{"compound": "the gas-phase dissociative electron attachment e⁻ + Mn(OH)(CO)3 → Mn(CO)3 + OH⁻", "method": "r2SCAN-D4//ωB97X-D3(BJ)", "remark": "not checked against measurements; the double hybrid and the other functionals disagree", "reaction threshold energy from thermochemistry at 0 K [eV]": 2.79}
{"compound": "a-InGaZnO4 (cooling rate 3 K/ps)", "system": "In atom (bonded to 5 O and 1 H; to 5 O without the defect; 1.99 Å from the defect) at an O vacancy holding one H (charge +1; as H on metal; the missing O was bonded to 2 In and 1 Ga; nearest metals Ga at 1.8 Å, In at 2.0 Å, In at 2.4 Å, Zn at 3.2 Å and Zn at 3.3 Å)", "method": "HSE06 on r2SCAN geometries", "remark": "such values missed their lab check, which had only other elements; a learned potential made the glass", "¹¹⁵In NQCC (C_Q) [MHz]": 280}
{"compound": "RuF3 adsorbed on Al-terminated RuAl(100) precovered with 9.3 Al per nm²", "system": "1.07 nm² cell", "method": "optB88-vdW//rev-vdW-DF2", "remark": "the same calculation in rev-vdW-DF2 missed its lab check on clean surfaces; a bond is so stretched that an adsorbate may be little more than its pieces; an adsorbed state may be short-lived", "chemisorption or physisorption energy (negative if bound) [eV]": -7.56}
{"compound": "corundum (Al2O3)", "system": "Pt at the Al position, charge -3, atom: O with 3 Al at 1.78 to 1.88 Å, 1 Pt at 1.96 Å and 1 O at 2.23 Å, 2.0 Å from the defect", "method": "r2SCAN ΔSCF", "remark": "such values missed their lab check", "O 1s XPS chemical shift relative to the defect-free host [eV]": -1.68, "initial-state O 1s binding-energy shift with respect to the pristine crystal [eV]": -1.47, "final-state contribution to the O 1s core-level shift relative to the perfect crystal [eV]": -0.21}
{"compound": "Si(100)-(2×1) with one Si–OH and one Si–H on every dimer (same-side OH ordering along the row)", "system": "reaction O-H* + SiH3(NiPr2) → O-SiH3* + HNiPr2 (first ligand exchange), periodic cell with a 1.18 nm² cross section", "method": "rev-vdW-DF2//r2SCAN+rVV10", "remark": "r2SCAN+rVV10 missed its lab check on barriers", "energy barrier relative to the adsorbed reactants [eV]": 0.32, "relative energy of the TS (separated reactants = 0) [eV]": -0.40, "transition-state energy relative to the adsorbed products [eV]": 0.67, "effective barrier with desorption included (largest climb from any state to a later one along the reaction path) [eV]": 0.36}
{"compound": "initially bare Mo(110), after adsorbing 14.3 Br per nm²", "system": "removal of one surface atom as MoBr5(g), 0.84 nm² cell", "method": "r2SCAN+rVV10", "remark": "not checked against measurements; a rebuilt layer, which a real surface needn't reach; an upper bound", "ΔE_rem (minimum over sites found, any ligands supplied by the surface) [eV]": -0.20}
{"compound": "amorphous form of Ga2O3", "system": "O atom (bonded to 3 Ga; 2.89 Å from the defect) at interstitial H (charge -1; as a hydroxyl; nearest metals Ga at 2.5 Å, Ga at 2.5 Å, Ga at 2.8 Å, Ga at 3.0 Å and Ga at 3.0 Å)", "method": "DFT-r2SCAN", "remark": "such values missed their lab check; a learned potential made the glass; metals trap two of the electrons, and in HSE06 such forms are almost never as stable as charge +1; includes a lasting rearrangement of the glass; the sign means little, as η is near 1", "electric quadrupole coupling constant C_Q of the O-17 nucleus [MHz]": 5.03, "EFG asymmetry parameter η": 0.90}
{"compound": "elementary reaction chain-C6* → CCCCC* + C* over Rh(111)", "system": "chain-C6: a chain of bare carbon atoms", "method": "optB88-vdW//rev-vdW-DF2", "remark": "the same calculation in rev-vdW-DF2 missed its lab check", "activation barrier relative to the adsorbed reactant [eV]": 1.32}
{"compound": "gaseous Nb(N(CH3)2)F4", "method": "ωB97X-D3(BJ)", "electric dipole magnitude [D]": 4.83}
{"compound": "α-cristobalite SiO2(101) with 4.9 single silanols per nm²", "system": "etch step (*O)3Si(NH2) + HF(g) → (*O)3SiF + NH3(g) (HF replacing NH2), 1.63 nm² cell", "method": "RPBE//r2SCAN+rVV10", "remark": "not checked against measurements", "binding energy of the reactant to the surface (negative if bound) [eV]": -0.58, "ΣE(isolated products) − ΣE(isolated reactants) [eV]": -0.84, "E(adsorbed products) − E(separated reactants) [eV]": -0.69, "desorption energy of the gas-phase product [eV]": -0.15}
{"compound": "CH3C(CH2)CHC(CH3)CH2O(ads) → CH3C(CH)CHC(CH3)CH2O(ads) + H(ads) on the Ru(0001) surface", "method": "rev-vdW-DF2", "remark": "this method missed its lab check", "activation barrier relative to the adsorbed reactant [eV]": 0.38}
{"compound": "clean (0001) surface of β-Si3N4", "system": "surface N atom (bonded to 3 Si, and to B of the adsorbate; 0.1 Å below the adsorbate-free surface's top heavy atom) beside intact adsorbed BCl3, θ = 0.67 nm⁻²", "method": "PBEsol ΔSCF on r2SCAN+rVV10 geometries", "remark": "its lab check passed, but had no case like this; the surface is metastable, as it has a lower form; at best metastable, as a reacted form is lower", "N 1s binding energy (referenced to the vacuum level of the adsorbate-free surface, calibrated to one measured line) [eV]": 404.84, "N 1s binding energy shift relative to the substrate peak [eV]": 2.02}
{"compound": "LuNiGa2", "space_group": "Cmcm", "system": "r2SCAN structure, axes a < c < b", "method": "HSE06 + Boltzmann transport with a constant relaxation time", "remark": "the same calculation in r2SCAN missed its lab check on Hall coefficients for a constant mean free path", "weak-field ordinary Hall coefficient at 295 K with the magnetic field along the a axis [×10⁻¹⁰ m³/C]": 1.66, "ordinary Hall effect (OHE) coefficient in a weak b-axis magnetic field at 295 K (negative for electrons) [×10⁻¹⁰ m³/C]": 5.71, "low-field ordinary Hall coefficient RH at 295 K for B ∥ c [×10⁻¹⁰ m³/C]": 3.63, "ordinary RH at 295 K (low-field limit, directional average, negative if electron-like) [×10⁻¹⁰ m³/C]": 3.67}
{"compound": "LuTl3", "space_group": "Pm-3m", "system": "cell and coordinates from the r²SCAN meta-GGA", "method": "LAK + Boltzmann transport with a constant mean free path", "remark": "the same calculation in r2SCAN missed its lab check", "apparent Hall density at T = 295 K based on the magnitude of the average RH [×10²² cm⁻³]": 58.5, "Hall mobility per nm of mean free path at 295 K [cm²/(V s)]": 0.100}
{"compound": "reaction Mo((CH3)3CN)(NH)* → Mo((CH3)3CN)* + NH* on Mo/N-terminated β-Mo2N(001)", "method": "RPBE//rev-vdW-DF2", "remark": "this method puts whole depositions too far uphill; the program warned about an electronic state", "ΔEr (each adsorbed species calculated separately) [eV]": 1.02}
{"compound": "O vacancy near the monoclinic-HfO2(001)/amorphous-SiO2 interface", "system": "site with 1 Hf and 1 Si neighbors in amorphous SiO2, 0.6 Å away from interface 1", "method": "TASK", "remark": "one site in one model; the same calculation in HSE06 missed its lab check", "E(+2/0) − Ev, m-HfO2 [eV]": 3.74, "E(0/-1) − Ev, m-HfO2 [eV]": 4.99}
{"compound": "excess chlorine atom in a-TaN", "system": "in one cell, at the most stable site, with nearby atoms Ta 2.48, Ta 2.49, Ta 2.50, N 2.71, N 2.79, N 2.81, Ta 3.02 Å away, without zero-point energy", "method": "DFT-r2SCAN", "remark": "not checked against measurements; a most stable site has a host atom moved to another place, and a lower one may have been missed; a learned potential made the glass", "incorporation energy per atom at the most stable site (Cl2 gas reference) [eV]": -0.81}
{"compound": "FeB-type HfSi", "space_group": "Pnma", "system": "averaged over orientations, single crystal with fully diffuse surfaces", "method": "r2SCAN + a Boltzmann size-effect model", "remark": "not checked against measurements; its bulk resistivity comes from a calculation that missed its lab check", "resistivity of a 5 nm wide square wire at 295 K [μΩ·cm]": 79.2, "resistivity of a 10 nm wide square wire at 295 K [μΩ·cm]": 48.6, "resistivity of a 20 nm wide square wire at 295 K [μΩ·cm]": 32.9, "resistivity of a 50 nm wide square wire at 295 K [μΩ·cm]": 23.5}
{"compound": "gas-phase ligand-exchange reaction InF3 + BH3 → InHF2 + BH2F", "method": "transition-state theory with Eckart tunneling on PBE0-D3(BJ)//ωB97X-D3(BJ)", "remark": "not checked against measurements; in ωB97M-V at 300 °C it's limited by collisions, so only an upper bound; overstated, as the saddle lies below the reactants", "common logarithm of the high-pressure limiting rate coefficient in cm³ molecule⁻¹ s⁻¹ at 100 °C": -9.2, "common logarithm of the high-pressure limiting rate coefficient in cm³ molecule⁻¹ s⁻¹ at 200 °C": -9.2, "common logarithm of the high-pressure limiting rate coefficient in cm³ molecule⁻¹ s⁻¹ at 300 °C": -9.1, "common logarithm of the high-pressure limiting rate coefficient in cm³ molecule⁻¹ s⁻¹ at 400 °C": -9.1}
{"compound": "aqueous-phase oxidation of SiH(SiH3)2-SiH3 (a model cluster for silicon) by ClO⁻ at the Si-Si bond", "system": "3 extra explicit H2O, [etchant] = 1 M, multistep oxidation, not the lowest path found", "method": "DLPNO-CCSD(T)/CBS//B3LYP-D4 plus ωB97M-V/SMD solvation", "remark": "this method missed its lab check; the vibrations don't confirm a saddle", "effective activation Gibbs energy at 25 °C (maximum rise above the lowest preceding minimum, reactants included) [kJ/mol]": 56.0}
{"compound": "gas-phase dissociative ionization e⁻ + SiH2F(NsBu2) → SiH2(NsBu2)⁺ + F + 2 e⁻", "method": "ωB97M-V//ωB97X-D3(BJ)", "remark": "not checked against measurements", "reaction threshold energy from thermochemistry at 0 K [eV]": 12.55}
{"compound": "gaseous W(CO)4⁺", "system": "doublet, cation of: tetracarbonyltungsten", "method": "ωB97X-D3(BJ)", "ZPVE [eV]": 0.893}
{"compound": "gaseous Ti(NEtMe)3⁺", "system": "singlet, rearranged, cation of: tris(ethylmethylamido)titanium", "method": "ωB97X-D3(BJ)", "ZPVE [eV]": 9.088}
{"compound": "vacancy-compensated Co-doped Pca2₁ HfO2, Co on 3.12% of cation sites and vacancies on 1.56% of O sites", "system": "fully relaxed, single Hf31CoO63 SQS", "method": "DFT (LDA)", "remark": "not checked against measurements; the gap is narrow, which makes responses unsure", "average ion-clamped dielectric constant ε∞": 5.19}
{"compound": "single Ga adatom on suspended graphene containing a H-passivated divacancy, one H on each of its 4 edge atoms", "system": "at the relaxed adatom position", "method": "r2SCAN+rVV10", "q_Bader(Ga) [e]": 0.53, "Hirshfeld atomic spin moment, Ga [Bohr magnetons]": 0.15, "total magnetisation [Bohr magnetons]": 1, "shortest Ga–C interatomic distance [Å]": 2.41}
{"compound": "B2GeMg2Rh5", "space_group": "P4/mbm", "system": "cell and coordinates from the r²SCAN meta-GGA", "method": "r2SCAN with spin–orbit coupling", "G/A (ballistic) across (001) [×10¹⁵ S/m²]": 0.301, "G/A (ballistic) across (100) [×10¹⁵ S/m²]": 0.217, "G/A (ballistic) across (110) [×10¹⁵ S/m²]": 0.217, "G/A (ballistic) across (101) [×10¹⁵ S/m²]": 0.294, "G/A (ballistic) across (111) [×10¹⁵ S/m²]": 0.289}
{"compound": "H⁺ fragment ion production via e⁻ + GeHFCl → GeFCl + H⁺ + 2e⁻ in the gas phase", "method": "CCSD(T)//ωB97X-D3(BJ)", "remark": "not checked against measurements", "reaction threshold energy from thermochemistry at 0 K [eV]": 14.76}
{"compound": "an adatom of K on free-standing monolayer 2H-MoSe2", "method": "DFT-HSE06", "remark": "such sites, shapes and spins missed their lab check", "net spin polarization N_↑ − N_↓ in the +1 charge state [Bohr magnetons]": 0.0, "distance from K to the nearest Se atom, charge state q = +1 [Å]": 3.35, "vertical distance of K above the outermost atomic plane, charge +1 [Å]": 2.75, "Bader charge on K (q = +1) [e]": 0.92, "net spin polarization N_↑ − N_↓ in the 0 charge state [Bohr magnetons]": 1, "distance from K to the nearest Se atom, charge state q = 0 [Å]": 3.23}
{"compound": "cubic O3SrTi", "space_group": "Pm-3m", "system": "Ni interstitial, at the chemical-potential limit giving the lowest formation energy, Δμ(Ni) = 0 eV (elemental reference)", "method": "r2SCAN with HSE06 band edges", "remark": "a lower state may be missing; not checked against measurements", "defect formation energy ΔHD,q (q = +4, EF = EV) [eV]": -3.65, "defect formation energy ΔHD,q (q = +3, EF = EV) [eV]": -3.01, "defect formation energy ΔHD,q (q = +2, EF = EV) [eV]": -2.12, "formation energy (EF = Eg/2) [eV]": 1.22}
{"compound": "Si-N bond scission by aqueous H3PO4 in Si(NH2)2F-NHSiH3 (a model cluster for Si3N4)", "system": "1 M etchant, 3 more waters treated explicitly, associative channel", "method": "ωB97M-V/SMD//B3LYP-D4", "remark": "this method missed its lab check; the change with temperature is unreliable; probably overstates the barrier, as another protonated group would leave first; ωB97M-V's Si-N barriers are far below those from measured etch rates", "effective activation Gibbs energy at 80 °C (maximum rise above the lowest preceding minimum, reactants included) [kJ/mol]": 25.8, "log₁₀(k_TST/s⁻¹) per bond (80 °C, [etchant] = 1 M)": 9.1, "effective activation Gibbs energy at 160 °C (maximum rise above the lowest preceding minimum, reactants included) [kJ/mol]": 36.7, "log₁₀(k_TST/s⁻¹) per bond (160 °C, [etchant] = 1 M)": 8.5}
{"compound": "m-HfO2", "system": "P at the O position, 4-coordinate O site, mean O–Hf bond length 2.20 Å, spin-only moments 0 μB (charge +3) and 1 μB (charge +2), charge +2 in a higher-lying local minimum", "method": "DD-r2SCAN", "remark": "it has rearranged away from the named sites; one charge is never the lowest (negative U); the carrier changes its orbital on the way; such barriers missed their lab check, and real ones can be far lower", "nonradiative electron capture barrier in the Marcus approximation, charge state +3 before capture [eV]": 0.05}
{"compound": "bare TiN(100)", "system": "reaction MoCl5 → MoCl4* + Cl* at a full inhibitor layer of CF3COOH (bound by CF3COOH → C2O2F3* + ½ H2; 5.6 per nm²), less one molecule per cell,, 1.78 nm² cell, gas at 10 Pa", "method": "transition-state theory on rev-vdW-DF2//r2SCAN+rVV10", "remark": "not checked against measurements; the product can fall back, so it assumes a further step that takes 1 s; with estimated vibrations", "lg(r_net / s⁻¹) per site, competing pathways excluded, T = 250 °C": -7.8, "lg(r_net / s⁻¹) per site, competing pathways excluded, T = 400 °C": -9.4, "lg(r_net / s⁻¹) per site, competing pathways excluded, T = 550 °C": -10.4}